First-principles data

At the optB88-vdW level, La2NiSb in Pnma, #62 shows a calculated Eg of 0.00 eV.